Calculated properties

Q: What does LAK on r2SCAN geometries give for an O atom (bonded to 1 In, 1 Ga and 1 Zn; 3.44 Å from the defect) at an O vacancy holding one H (charge -1; as H on metal; the missing O was bonded to 1 In, 1 Ga and 1 Zn; nearest metals Ga at 1.8 Å, Zn at 2.1 Å, In at 2.3 Å, Zn at 2.9 Å and Zn at 3.2 Å) in low-density non-crystalline InGaZnO₄ (mass density 5.24 g/cm³) (remark: such values missed their lab check; a learned potential made the glass; it may ionize in a larger cell; metals trap two of the electrons, and in HSE06 such forms are almost never as stable as charge +1)?
A: The quadrupole coupling C_Q of ¹⁷O is 3.51 MHz.